{"compound": "SiO2(101) (α-cristobalite, 4.9 Cl/nm²)", "system": "etch step (*O)3SiCl + HF(g) + H2O(g) → (*O)2SiClF + *OH + H2O(g) (HF breaking the Si-O back bond, with H2O as the proton's relay), 1.63 nm² slab model", "method": "HSE06-D3(BJ)//r2SCAN+rVV10", "remark": "not checked against measurements", "coadsorption energy E_coads of both reactant molecules (negative = bound) [eV]": -0.71, "overall reaction energy (isolated reactants to isolated products) [eV]": 0.64, "reaction energy ΔE at the most favourable site found (isolated reactants to isolated products) [eV]": -0.22}